First-principles data

1. amorphous InGaZnO4 with a low mass density of 5.24 g cm⁻³, O atom (bonded to 3 Ga; 3.57 Å from the defect) at interstitial H (charge -1; as H on metal; nearest metals In at 1.9 Å, In at 2.1 Å, Ga at 3.1 Å, Ga at 3.1 Å and Zn at 3.4 Å): LAK on r²SCAN geometries (remark: such values missed their lab check; a learned potential made the glass; usually not the lowest form at this charge) ¹⁷O quadrupolar coupling constant C_Q 5.80 MHz